First-principles data

- C12H14ClN5O2S [P-1]: r²SCAN electronic band gap at the r2SCAN level without SOC 3.66 eV
- SnGe7Te8 [R3m]: r²SCAN electronic band gap at the r2SCAN level without SOC 0.38 eV
- C12H12CrO6 [R3]: r²SCAN electronic band gap at the r2SCAN level without SOC 3.55 eV
- C5H7N3OS2 [No. 2]: r²SCAN electronic band gap at the r2SCAN level without SOC 2.94 eV